Simulation summary

Formula	Symmetry	experiment	Theory	ΔHf [eV/atom]
TlAlMo2O8	P-3	-	r2SCAN meta-GGA	-2.25
Cu3AuB4Se8	P-4	-	r²SCAN+rVV10	-0.12
Ti2O3	C2/m	Ti2O3 (β, R-3c): formation enthalpy -3.1526 eV/atom (298 K)	r²SCAN+rVV10	-3.19
AgAuBr2	Ibam	-	vdW-DF-cx	-0.18
NaZnP	P4/nmm	-	optB86b-vdW	-0.43
elpasolite Cs2KInF6	Fm-3m	-	r2SCAN meta-GGA	-3.03
NaThRuH6	F-43m	-	DFT (PBEsol)	-0.43
Y2ZrMoO8	P4/nbm	-	HSE06 hybrid DFT	-3.14
Ca2ZnWO6	P21/c	-	r2SCAN meta-GGA	-2.71
TlFeO2	I-42d	-	r²SCAN+rVV10	-1.34
As2P2S	Cmcm	-	r2SCAN meta-GGA	0.00
Na2PbTeO6	R-3	-	HSE06 hybrid DFT	-1.18